Calculated properties

When AlBPSb (P3m1) is calculated with DFT (PBEsol), the Hill shear modulus is 58.02 GPa, the Hill Young's modulus EH is 143.6 GPa, the elastic stiffness coefficient c11 is 181.0 GPa, the elastic stiffness coefficient c12 is 49.62 GPa, the elastic stiffness coefficient c13 is 33.90 GPa and the elastic stiffness coefficient c33 is 224.3 GPa.

We ran EAM (force field) on TiAu2Cu (P4/mmm) (remark: doubtful: it relaxed to a cell whose proportions differ from the given one's by over 8%) and found that its Hill shear modulus is 22.04 GPa, its Hill Young's modulus EH is 62.31 GPa, its elastic stiffness coefficient c11 is 146.1 GPa, its elastic stiffness coefficient c12 is 95.77 GPa, its elastic stiffness coefficient c13 is 118.9 GPa and its elastic stiffness coefficient c33 is 122.5 GPa.

We ran MACE-MPA-0+D3(BJ) (machine-learned potential) on U2SO3Cl4 (R3m) and found that its Hill shear modulus is 12.53 GPa, its Hill Young's modulus EH is 32.80 GPa, its ω_max(Γ) of the simulation cell is 1035 cm⁻¹ and its VRH Poisson's ratio is 0.308.

When MgPt5Al2 (I4/mmm) is calculated with MACE-MPA-0 (machine-learned potential), the Hill shear modulus is 70.34 GPa, the Hill Young's modulus EH is 185.8 GPa, the elastic stiffness coefficient c11 is 256.6 GPa, the elastic stiffness coefficient c12 is 128.7 GPa, the elastic stiffness coefficient c13 is 141.4 GPa and the elastic stiffness coefficient c33 is 218.7 GPa.

We ran DFT (PBEsol) on CsCuO (I4/mmm) and found that its Hill shear modulus is 9.08 GPa, its Hill Young's modulus EH is 24.51 GPa, its elastic stiffness coefficient c11 is 43.59 GPa, its elastic stiffness coefficient c12 is 19.86 GPa, its elastic stiffness coefficient c13 is 16.59 GPa and its elastic stiffness coefficient c33 is 51.42 GPa.

We ran PET-MAD-S 1.6 (machine-learned potential) on Be2Zn2TeS3 (Cm) and found that its Hill shear modulus is 42.34 GPa, its Hill Young's modulus EH is 106.4 GPa, its ω_max(Γ) of the simulation cell is 584.9 cm⁻¹, its enthalpy of mixing ΔH_mix from the R3m end members BeZnTe2 and BeZnS2 is 24.06 meV atom⁻¹, its VRH Poisson's ratio is 0.257 and its longitudinal acoustic velocity (polycrystalline average) is 5.617 km/s.

When TaNb2Ge6 (C222) is calculated with PET-OMAD-S (machine-learned potential), the Hill shear modulus is 103.8 GPa, the Hill Young's modulus EH is 253.0 GPa, the VRH Poisson's ratio is 0.218, the longitudinal acoustic velocity (polycrystalline average) is 5.553 km/s, the transverse sound velocity vt of the polycrystalline aggregate is 3.334 km/s and the Debye characteristic temperature from elastic data is 437.1 K.

We ran DFT (r2SCAN) on KNaBeGeCl6 (R3) and found that its Hill shear modulus is 4.81 GPa, its Hill Young's modulus EH is 13.05 GPa, its elastic stiffness coefficient c11 is 24.75 GPa, its elastic stiffness coefficient c12 is 13.21 GPa, its elastic stiffness coefficient c13 is 12.02 GPa and its elastic stiffness coefficient c33 is 15.88 GPa.

We ran PET-OMAD-S (machine-learned potential) on SnGe4S3Te2 (R3m) and found that its Hill shear modulus is 18.16 GPa, its Hill Young's modulus EH is 47.73 GPa, its elastic stiffness coefficient c11 is 90.93 GPa, its elastic stiffness coefficient c12 is 27.00 GPa, its elastic stiffness coefficient c13 is 31.06 GPa and its elastic stiffness coefficient c33 is 45.13 GPa.

We ran PET-MAD-S 1.6 (machine-learned potential) on Ru3Pd4 (C2/m) and found that its Hill shear modulus is 86.70 GPa, its Hill Young's modulus EH is 227.8 GPa, its ω_max(Γ) of the simulation cell is 224.7 cm⁻¹, its VRH Poisson's ratio is 0.314, its longitudinal acoustic velocity (polycrystalline average) is 5.134 km/s and its transverse sound velocity vt of the polycrystalline aggregate is 2.674 km/s.

When FePtNi2 (I4/mmm) is calculated with PET-OMat-S (machine-learned potential), the Hill shear modulus is 101.8 GPa, the Hill Young's modulus EH is 256.7 GPa, the elastic stiffness coefficient c11 is 246.5 GPa, the elastic stiffness coefficient c12 is 138.4 GPa, the elastic stiffness coefficient c13 is 140.0 GPa and the elastic stiffness coefficient c33 is 281.1 GPa.

When MnCoAl (P4/nmm) is calculated with MACE-MPA-0 (machine-learned potential), the Hill shear modulus is 97.40 GPa, the Hill Young's modulus EH is 244.5 GPa, the elastic stiffness coefficient c11 is 254.4 GPa, the elastic stiffness coefficient c12 is 100.9 GPa, the elastic stiffness coefficient c13 is 140.2 GPa and the elastic stiffness coefficient c33 is 227.8 GPa.

We ran MACE-MPA-0 (machine-learned potential) on WRu2 (I41/amd) and found that its Hill shear modulus is 133.5 GPa, its Hill Young's modulus EH is 350.9 GPa, its elastic stiffness coefficient c11 is 465.9 GPa, its elastic stiffness coefficient c12 is 240.8 GPa, its elastic stiffness coefficient c13 is 234.2 GPa and its elastic stiffness coefficient c33 is 487.2 GPa.

We ran GFN1-xTB (tight binding) on Ag16SiGe (C2/m) and found that its Hill shear modulus is 16.71 GPa, its Hill Young's modulus EH is 47.78 GPa, its ω_max(Γ) of the simulation cell is 174.0 cm⁻¹, its enthalpy of mixing ΔH_mix from the I4/mmm end members Ag8Ge and Ag8Si is -2.969 meV atom⁻¹, its VRH Poisson's ratio is 0.430 and its longitudinal acoustic velocity (polycrystalline average) is 3.853 km/s.

When Sn2Ge6SeS3Te4 (Pm) is calculated with PET-OMat-S (machine-learned potential), the Hill shear modulus is 16.74 GPa, the Hill Young's modulus EH is 42.66 GPa, the ω_max(Γ) of the simulation cell is 229.2 cm⁻¹, the enthalpy of mixing ΔH_mix from the R3m end members SnGe3Se2Te2 and SnGe3S2Te2 is 9.439 meV atom⁻¹, the VRH Poisson's ratio is 0.274 and the longitudinal acoustic velocity (polycrystalline average) is 3.168 km/s.

When Pd8In (I4/mmm) is calculated with SevenNet-0 (machine-learned potential), the Hill shear modulus is 33.17 GPa, the Hill Young's modulus EH is 93.02 GPa, the elastic stiffness coefficient c11 is 220.1 GPa, the elastic stiffness coefficient c12 is 108.2 GPa, the elastic stiffness coefficient c13 is 146.0 GPa and the elastic stiffness coefficient c33 is 184.4 GPa.